DFT results

CuC₆O₄N₆H₄ (011) in P2₁/c, no. 14 by r2SCAN+rVV10 → surface energy γ 0.2 J/m2
AlTi₆₃ in Fmm2, no. 42 by r2SCAN → theoretical electronic band gap 0.0 eV